Calculated properties

According to DFT (r2SCAN), K3CeF8 (Pm-3m) has a net spin moment of 0.08 μB/atom.
At the DFT (r2SCAN) level, SrPdGa$_3$ (I4mm) shows a spectral extent of optical hyperbolicity of 0.00 eV and an average interband contribution to Im(ε) in the 800–2500 nm range of 36.